Simulation summary

Measurements on unstrained Ca2SnO4 (Pbam) find a band gap of 5.05 eV. When orthorhombic calcium tin oxide (Ca<sub>2</sub>SnO<sub>4</sub>) (Pbam) (+3% equibiaxial strain in (001), other strain components zero) is calculated with HSE, the calculated minimum direct band gap is 4.291 eV, the energy relative to the unstrained structure is 20.26 meV per atom and the mean in-plane normal stress in the tension-positive convention is 7.977 GPa.